Calculated properties

| compound | space group | case | functional | remark | result |
|---|---|---|---|---|---|
| cubic Ga$_2$Pd$_6$B(100) slab | Fm$\bar{3}$m, no. 225 | - | DFT-PBEsol | - | surface energy 1.6 J/m2 |
| tetragonal OsSc$_2$(100) slab | I4/mcm, no. 140 | - | DFT (r2SCAN) | - | work function 2.5 eV |
| HfTe8Cl6 | P-1 | - | r2SCAN+rVV10 | - | formation energy -0.9 eV/atom |
| monoclinic PtNi$_2$Si$_6$(22$\bar{1}$) slab | C2/c, no. 15 | spin polarisation off | DFT (r2SCAN) | - | work function 4.8 eV |
| tetragonal Ti$_2$Si$_2$SbAs | P4mm, no. 99 | - | DFT (r2SCAN) | - | formation energy -0.6 eV/atom |
| YPuN2 | R-3m | - | DFT (r2SCAN) | the magnetic order is undecided | net magnetic moment 0.0 μB/atom |
| orthorhombic AlGaZnO$_4$ | Imma, no. 74 | - | hybrid DFT (HSE06) | - | net magnetic moment 0.0 μB/atom |
| tetragonal Os$_3$CoY$_2$Si$_4$ | P4mm, no. 99 | - | DFT (r2SCAN) | - | volume 16 Å³/atom |